Simulation summary

Calculations on CoCu2In (space group P2/m) (on the lattice of CoCu2Al) with revTPSS yield a density of states within about 0.2 eV of the Fermi level of 0.538 states/eV per atom, a mean Fermi velocity of 4.111 10⁵ m/s and a largest spin moment on one atom of 0.002 μB.